Simulation summary

When non-crystalline 37.9La2O3-57.1ZrO2-5Ta2O5 (mol%) is calculated with r²SCAN+rVV10 (remark: a learned potential made the glass), the average La Born effective charge Z* is 4.19 e, the average O Born effective charge Z* is -2.62 e, the average Ta Born effective charge Z* is 6.05 e and the average Zr Born effective charge Z* is 4.96 e.
We ran r²SCAN+rVV10 on non-crystalline Si15As5Te50S30 (remark: a learned potential made the glass; the alloy has partly unmixed) and found that its average As Born effective charge Z* is 1.48 e, its average S Born effective charge Z* is -1.48 e, its average Si Born effective charge Z* is 2.59 e and its average Te Born effective charge Z* is -0.03 e.